* TaNaS3 [R3c, #161]: r2SCAN meta-GGA static k value 36.9
* rutile-type ZrO2 [P42/mnm]: DFT (PBEsol) static k value 35.5; vs expt.: ZrO2 (phase not stated): static permittivity 25